At the r²SCAN+rVV10 level, the reaction benzotriazole → C6H4N3* + H* (by C-H scission) on clean (110) facet of Mo (A = 1.12 nm² per cell) shows a Bader charge on the reacting Mo atom in the transition state of 0.27 e, a Bader charge on the reacting C atom in the transition state of -0.37 e and a Bader charge on the reacting H atom in the transition state of -0.12 e.